{"formula": "3.0×10²¹ cm⁻³ Tl-doped SiC (polytype 4H, P63mc, C-site dopant fraction 6.25%)", "case": "periodic array of neutral dopants, site beside 4 Si (hexagonal), at the undoped r2SCAN lattice, site symmetry 3m, no spin-orbit coupling", "xc": "LAK on r2SCAN geometries", "remark": "not checked against measurements; the structure may be peculiar to so small a cell; another form is close in energy, and other methods may prefer it", "calculated average energy of the next-to-lowest dopant band within the band gap, referenced to the valence-band maximum [eV]": 1.87, "calculated lower edge of the second-lowest in-gap impurity band relative to the valence band maximum [eV]": 1.49, "calculated top of the second-lowest impurity-state band lying in the gap relative to the valence band maximum [eV]": 2.14, "filled fraction of the second-lowest in-gap dopant band [%]": 100, "share on Tl of the second-lowest impurity band in the gap [%]": 31, "projection onto Tl's neighbours of the second-lowest in-gap impurity band [%]": 26}
{"formula": "2H-stacked MoSe2 (P63/mmc) in which ruthenium substitutes for 4.17% of the molybdenum atoms (impurity density 6.7×10²⁰ cm⁻³)", "case": "bulk layered crystal, periodic array of neutral dopants, at the undoped r2SCAN+rVV10 lattice, site symmetry mm2, no spin-orbit coupling", "xc": "LAK on r2SCAN+rVV10 geometries", "remark": "not checked against measurements; another form is close in energy, and other methods may prefer it", "calculated average energy of the next-to-lowest dopant band within the band gap, referenced to the valence-band maximum [eV]": 1.06, "calculated lower edge of the second-lowest in-gap impurity band relative to the valence band maximum [eV]": 0.93, "calculated top of the second-lowest impurity-state band lying in the gap relative to the valence band maximum [eV]": 1.13, "filled fraction of the second-lowest in-gap dopant band [%]": 0.0, "share on Ru of the second-lowest impurity band in the gap [%]": 24, "projection onto Ru's neighbours of the second-lowest in-gap impurity band [%]": 12}